First-principles data

BiSbTe3 [P2/m], F on Te's site, an ordered alloy, on the 1e site with 2 Sb + 4 Bi neighbours at a mean 3.23 Å | DD-RSH-CAM (remark: a charge may not be stable; a further charge may be stable; this method missed its lab check) | highest stable charge 1 e | lowest stable charge -1 e
rhombohedral Bi2Se3 [R-3m], Si on Se's site, on the 6c site with 3 Bi neighbours at a mean 2.85 Å | DD-RSH-CAM (remark: a further charge may be stable; this method missed its lab check) | highest stable charge 4 e | lowest stable charge 0.00 e
InAl3P4 [P-43m], Mn on In's site, an ordered alloy | DD-RSH-CAM (remark: this method missed its lab check) | highest stable charge 1 e | lowest stable charge -1 e
HfZrO₄ [Cmmm, orthorhombic], Liᵢ | DD-RSH-CAM (remark: the carriers may be the host's own; a lower state may be missing; a further charge may be stable; this method missed its lab check) | highest stable charge 1 e | lowest stable charge 0.00 e
rhombohedral BaTiO₃, Sn_Ba | DD-RSH-CAM (remark: a further charge may be stable) | highest stable charge 2 e | lowest stable charge 0.00 e
Si₂CN₄ [Aea2, orthorhombic], Zn_Si | r²SCAN with HSE06 band edges (remark: a further charge may be stable) | highest stable charge 0.00 e | lowest stable charge -2 e
Al7BN8 [Cm], Sc on Al's site, an ordered alloy, on the 4b site with 4 N neighbours at a mean 1.90 Å | DD-RSH-CAM (remark: a further charge may be stable) | highest stable charge 2 e
rock-salt PbSe [Fm-3m, cubic], Ruᵢ | DD-RSH-CAM (remark: a lower state may be missing; a further charge may be stable; this method missed its lab check) | highest stable charge 1 e | lowest stable charge 0.00 e
luzonite Ga₃AlAs₄, Ni_Al, chemically ordered alloy | r²SCAN with HSE06 band edges (remark: this method missed its lab check) | highest stable charge 0.00 e
alpha-GeTe [R3m, rhombohedral], Naᵢ | HSE06 (remark: a lower state may be missing; a further charge may be stable; this method missed its lab check) | highest stable charge 1 e | lowest stable charge 0.00 e
Al₂SbAs [P-4m2, tetragonal], Mg_Al, chemically ordered alloy | DD-RSH-CAM (remark: a further charge may be stable; this method missed its lab check) | highest stable charge 0.00 e | lowest stable charge -1 e
Ge4Se3S [P-1], Sc on Ge's site, an ordered alloy, on the 2i site with 1 S + 2 Se neighbours at a mean 2.53 Å | DD-RSH-CAM (remark: a further charge may be stable; this method missed its lab check) | highest stable charge 1 e | lowest stable charge 0.00 e